Formula, Space group, System, Method, Electron effective mass m* [m_0]
C10H10O4S2, P-1, at 8 GPa, r2SCAN+D3(BJ), 1.20